## TaMoS2Se2, sulfur-site nitrogen (NS) (next to 2 Mo and 1 Ta) in a sheet, 1/12 substitution
r2SCAN+SOC results
remark: doubtful
workfunction: 5.9 eV